## H-covered (0001) surface of GaN, neutral Sn atom on Ga's site, 0.75 ML H coverage, 1.05 nm² surface cell
r²SCAN+rVV10 results
remark: the polar slab has an unscreened field; the reference has a trapped carrier, so it depends on that one's depth
mean length of the Sn atom's bonds to the host (in the top atomic layer (a covered site)): 2.07 Å
mean length of the Sn atom's bonds to the host (in the top atomic layer (a threefold site)): 2.09 Å
mean length of the Sn atom's bonds to the host (in the third atomic layer): 2.05 Å
mean length of the Sn atom's bonds to the host (in the fifth atomic layer): 2.04 Å